Calculated properties

PBEsol predicts that BiNbO4 in I4_1/amd, tetragonal has a Debye temperature derived from elastic moduli of 306.9 K.
PBEsol predicts that WRuAg2 in Ama2, orthorhombic has a Debye temperature derived from elastic moduli of 268.5 K.
PBEsol predicts that Sr2CaSbCl3 in P4/mmm, tetragonal has a Debye temperature derived from elastic moduli of 256.2 K.
HSE06 predicts that HfTiNbGe in P4mm, tetragonal has a Debye temperature derived from elastic moduli of 298.2 K.
PBEsol predicts that Hf2SnPtS8 in C2/m, monoclinic has a Debye temperature derived from elastic moduli of 250.6 K.
HSE06 predicts that Pt2MgGa in P4/mmm, tetragonal has a Debye temperature derived from elastic moduli of 297.8 K.
PBEsol predicts that V2Zn5Fe in C222, orthorhombic (remark: doubtful: it relaxed to a cell whose proportions differ from the given one's by over 8%) has a Debye temperature derived from elastic moduli of 331.4 K.
PBEsol predicts that wolframite-type GaNbO4 has a Debye temperature derived from elastic moduli of 554.8 K.
PET-OMat-S (machine-learned potential) gives VTaO4 in F222, orthorhombic (remark: not the ground state) a Debye temperature derived from elastic moduli of 439.4 K.
PBEsol gives Cd2Zn3Se4Te in Imm2, orthorhombic a Debye temperature derived from elastic moduli of 219.9 K.
LDA predicts that Sc2AsSe in P4/mmm has a Debye temperature derived from elastic moduli of 425.0 K.
PET-OMAD-S (machine-learned potential) predicts that Ti2NiPtGe2 in P-4m2, tetragonal has a Debye temperature derived from elastic moduli of 387.5 K.
PBEsol gives LiLa2CuO2S2 in P-4m2, tetragonal a Debye temperature derived from elastic moduli of 373.2 K.
PBEsol predicts that SrPtGe2 in R-3m, rhombohedral has a Debye temperature derived from elastic moduli of 212.4 K.
r²SCAN predicts that SnO2 in Fddd, orthorhombic has a Debye temperature derived from elastic moduli of 420.3 K. Measurements on SnO2 (P42/mnm) find a Debye temperature of 570 K.
PBEsol predicts that Rh2AgZn3 in Cmmm, orthorhombic has a Debye temperature derived from elastic moduli of 369.4 K.
PBEsol gives Cs2AlF5 in P4/mmm a Debye temperature derived from elastic moduli of 240.7 K.
PBEsol predicts that HfAuAl in P-6m2, hexagonal has a Debye temperature derived from elastic moduli of 305.4 K.
HSE06 gives NaSc2NbO6 in R3, rhombohedral a Debye temperature derived from elastic moduli of 581.5 K.
PBEsol predicts that MgRhZn in Amm2 has a Debye temperature derived from elastic moduli of 381.9 K.
HSE06 predicts that CaYPd2 in P4/mmm, tetragonal has a Debye temperature derived from elastic moduli of 243.0 K.
r²SCAN predicts that In2Al2PAs3 in P-4m2, tetragonal has a Debye temperature derived from elastic moduli of 329.0 K.
PBEsol gives KAlSi in P6_3/mmc, hexagonal a Debye temperature derived from elastic moduli of 392.8 K.
PBEsol gives GeSi5C5Sn in P3m1, trigonal a Debye temperature derived from elastic moduli of 597.1 K.
PBEsol gives NaScTe2 in R-3m a Debye temperature derived from elastic moduli of 227.9 K.
PBEsol gives ZrInSeS in R3m a Debye temperature derived from elastic moduli of 236.2 K.
HSE06 gives SrCaZnTeO6 in Cm, monoclinic a Debye temperature derived from elastic moduli of 433.3 K.
PBEsol gives Li2BaCaAs2 in P-3m1 a Debye temperature derived from elastic moduli of 327.8 K.
PBEsol predicts that WNb5 in C2/m, monoclinic has a Debye temperature derived from elastic moduli of 246.2 K.
PBEsol gives SnPtTe4 in P2/m a Debye temperature derived from elastic moduli of 176.9 K.
PBEsol predicts that SrMgNBr in R-3m, rhombohedral has a Debye temperature derived from elastic moduli of 334.4 K.
HISS gives AgCuAl2S4 in I-42m, tetragonal a Debye temperature derived from elastic moduli of 351.2 K.